At the DFT (r2SCAN) level, amorphous indium-arsenic-selenium (17 at.% In, 26 at.% As and 57 at.% Se) (remark: a learned potential made the glass) shows a static dielectric constant of 17.2.
At the DFT (r2SCAN) level, amorphous Si74Y15Ca11 oxynitride with 48% N (remark: a learned potential made the glass) shows a static dielectric constant of 9.44.
At the DFT (r2SCAN) level, amorphous (Al0.66Lu0.2Y0.14)2O3 (remark: a learned potential made the glass) shows a static dielectric constant of 11.6.
At the DFT (r2SCAN) level, amorphous Al-Si-Zr-B-O (cation ratio Al:Si:Zr:B = 43:38:10:9) (remark: a learned potential made the glass) shows a static dielectric constant of 7.76.
According to DFT (r2SCAN), amorphous ZTO (Sn:Zn = 63:37) (remark: a learned potential made the glass) has a static dielectric constant of 14.5.
At the DFT (r2SCAN) level, amorphous Hf28.8Sr11.2O42.6N17.4 (remark: a learned potential made the glass) shows a static dielectric constant of 17.8.
At the DFT (r2SCAN) level, amorphous Si57Ca17Al14B12 oxide (remark: a learned potential made the glass) shows a static dielectric constant of 5.91.
At the DFT (r2SCAN) level, amorphous Si36.2Al2.7O29.9N31.1 (remark: a learned potential made the glass) shows a static dielectric constant of 5.62.
At the DFT (r2SCAN) level, amorphous Ta-Ge-Ti-O (cation ratio Ta:Ge:Ti = 66:17:17) (remark: a learned potential made the glass) shows a static dielectric constant of 16.9.
According to DFT (r2SCAN), amorphous Hf53Ge28Zn19 oxide (remark: a learned potential made the glass) has a static dielectric constant of 14.8.
At the DFT (r2SCAN) level, amorphous N42Si31H27 at 2.203 g/cm³ (remark: a learned potential made the glass) shows a static dielectric constant of 5.90.
According to DFT (r2SCAN), amorphous Zr44Ti36Nb20 oxide (remark: a learned potential made the glass) has a static dielectric constant of 24.5.